Compound  Space group  Method  Distance to the next valence band [eV]
Li3Hg2SbO6  C2/m  DFT-r2SCAN  0.28
Tl3Sc2SbS6  C2/m  DFT-r2SCAN  0.44
Rb3NaAg2Sb2  Pm  r2SCAN+rVV10  0.21
C11H12O5N2  P1  r2SCAN+rVV10  0.20
C12H18N2O3S  P-1  r2SCAN+rVV10  0.00
alpha-formamidinium tin triiodide  Amm2  DFT-r2SCAN  1.27
CsYTe3O8  R-3  DFT-r2SCAN  0.02
Na2ScGaBr6  R3  r2SCAN+rVV10  1.05
Sr2AgO2Cl  R-3m  DFT-r2SCAN  0.00
MgZn2Te3  Cc  r2SCAN+rVV10  0.00
BaIr4S8  C2/m  DFT-r2SCAN  0.13
AuAsO4  I-4  DFT-r2SCAN  0.08